Simulation summary

With r²SCAN+rVV10, we obtain for the reaction Si-H + NH3 → Si-NH2 + H2 of one molecule with one Si-H bond in amorphous SiC:H dielectric whose H atomic fraction is 42% (represented by Si40C44H60) (minimum over the sampled bonds of this type) (remark: barely checked against measurements; the glass is a bond-switching model; probably about 0.2 eV too low, to judge by coupled cluster on molecules) a transition-state energy relative to the gas-phase molecule and pristine glass of 1.03 eV.

With ωB97M-V/C-PCM//B3LYP-D4, we obtain for Si–O bond rupture on acid hydrolysis of Si(OH)3-OH with H3O⁺ in aqueous medium (3 extra explicit H2O, [etchant] = 1 M, associative alternative to the lowest pathway found) (remark: this method missed its lab check; probably too high, as the hydronium must stay beside the bond) a ΔG‡ at 25 °C (maximum rise in G from the reactants or any prior minimum) of 76.7 kJ/mol.

With r²SCAN+rVV10, we obtain for one H2 molecule in amorphous SiOCN network in which 11% of the atoms are hydrogen (simulation cell Si40O40N18C10H14) (solute at rest in its lowest-energy site in one amorphous cell, centred 2.45 Å from the nearest atom of the solute-free host, minimum solute–host separation r(H–H) = 2.42 Å) (remark: the glass is a bond-switching model) an atoms-in-molecules (AIM) net molecular charge of 0.00 e, an intramolecular bond length of 0.747 Å, a max. atomic displ. (host atoms) of 0.02 Å and a strain energy stored in the glass of 0.00 eV.

With PBE0-D3(BJ)/SMD//B3LYP-D4, we obtain for the aqueous cleavage of the Si-N bond of Si(NH2)3-NHSi(OH)3 (a cluster model of silicon nitride) by H3PO4 (3 further explicit waters, etchant at 1 mol/L, an alternative to the lowest path found, associative path) (remark: this method missed its lab check; ωB97M-V's Si-N barriers are far below those from measured etch rates) a ΔG‡ at 25 °C (maximum rise in G from the reactants or any prior minimum) of 45.9 kJ/mol.